DFT results

trigonal NpNa2Rb3F9 in P-3m1, No. 164 by r2SCAN+U => nearest neighbours (Np–F) 2.17 Å, nearest neighbours (Na–F) 2.20 Å, nearest neighbours (Rb–F) 2.70 Å
C36 Fe2Hf in P63/mmc, No. 194 by r²SCAN => nearest neighbours (Fe–Fe) 2.48 Å, nearest neighbours (Hf–Fe) 2.91 Å
rhombohedral Au2Ag3Mg in R32, No. 155 by r²SCAN => nearest neighbours (Ag–Ag) 2.86 Å, nearest neighbours (Mg–Au) 2.89 Å
trigonal NiMgPbF6 in P-31c, No. 163 by r2SCAN+U => nearest neighbours (Mg–F) 1.99 Å, nearest neighbours (Ni–F) 2.01 Å, nearest neighbours (Pb–F) 2.47 Å
TiCoCu in Cmcm by r²SCAN => nearest neighbours (Cu–Cu) 2.36 Å, nearest neighbours (Co–Cu) 2.47 Å, nearest neighbours (Ti–Co) 2.47 Å
tetragonal Al4Co5Mn in P4/mmm, No. 123 by r²SCAN => nearest neighbours (Co–Al) 2.44 Å, nearest neighbours (Mn–Co) 2.47 Å
Y3Au7Ga4 in C2/m by r²SCAN => nearest neighbours (Au–Ga) 2.52 Å, nearest neighbours (Y–Ga) 3.10 Å
orthorhombic PuK3Si2O7 in Cmcm, No. 63 by r²SCAN => nearest neighbours (Si–O) 1.62 Å, nearest neighbours (Pu–O) 2.35 Å, nearest neighbours (K–O) 2.75 Å
monoclinic Al2Pd8Si in C2/m, No. 12 by r²SCAN => nearest neighbours (Pd–Si) 2.38 Å, nearest neighbours (Pd–Al) 2.46 Å
monoclinic NiLiNa3SeO6 in C2, No. 5 by r2SCAN+U => nearest neighbours (Se–O) 1.82 Å, nearest neighbours (Ni–O) 2.08 Å, nearest neighbours (Li–O) 2.12 Å, nearest neighbours (Na–O) 2.26 Å
tetragonal InAu2Tb2 in P4/mbm, No. 127 by r²SCAN => nearest neighbours (Au–Au) 2.88 Å, nearest neighbours (Tb–Au) 2.93 Å, nearest neighbours (Au–In) 3.12 Å
monoclinic MnZn2Br8 in C2/m, No. 12 by r2SCAN+U+rVV10 => nearest neighbours (Zn–Br) 2.33 Å, nearest neighbours (Mn–Br) 2.52 Å
rhombohedral Fe4NiZnO8 in R3m, No. 160 by r2SCAN+U => nearest neighbours (Ni–O) 1.97 Å, nearest neighbours (Zn–O) 1.97 Å, nearest neighbours (Fe–O) 2.02 Å
tetragonal SnScLa2O in P4/mmm, No. 123 by r²SCAN => nearest neighbours (Sc–O) 2.17 Å, nearest neighbours (La–O) 2.61 Å, nearest neighbours (La–Sn) 3.39 Å
orthorhombic AgK2H3 in Cmce, No. 64 by r²SCAN => nearest neighbours (Ag–H) 1.84 Å, nearest neighbours (K–H) 2.73 Å
triclinic Zn4Ag7Mg in P-1, No. 2 by r²SCAN => nearest neighbours (Ag–Zn) 2.71 Å, nearest neighbours (Mg–Ag) 2.78 Å